Computed values

r2SCAN predicts that Be2BaO3 (Fddd) (non-spin-polarized) has an energy of formation of -2.89 eV per atom.

r2SCAN+U predicts that Cr7YCa7SiO32 (I222) has an energy of formation of -2.53 eV per atom.